Computed values

Q: What does HSE06 give for a F–Zn defect pair (F$_{\mathrm{i}}$–Zn$_{\mathrm{In}}$) in cubic In$_{2}$O$_{3}$ (charge -1, spin 1/2, on the In site with 6 O at a mean 2.18 Å, about C1 symmetry, nucleus: In with 6 O at 2.11 to 2.24 Å, 3.53 Å from the atom with the most spin)?
A: The quadrupole coupling eQVzz/h of ¹¹⁵In is 127 MHz, the field-gradient asymmetry η is 0.88, the net spin on the atom (in its Voronoi cell) is -0.001 electrons, the net s spin on the atom (in its PAW sphere) is -0.001 electrons and the net p spin on the atom (in its PAW sphere) is -0.001 electrons.